Calculated properties

crystal & space group & theory & average volume per atom [Å³ per atom] \\
\hline
tetragonal MoPt4 & I4/m, no. 87 & DFT (LDA) & 15 \\